Computed values

Task: estimate the PET-MAD-S 1.6 (machine-learned potential) result for monoclinic SiGe (space group Cm).
Answer: energy relative to the Pmma order 0.759 meV/atom